DFT results

Formula  Symmetry  Case  Method  Surface energy [J/m^2]
Zr5Cu2Al  I4/mmm  (100) surface, 6.4 Å film  PET-MAD-S 1.6 (machine-learned potential)  1.78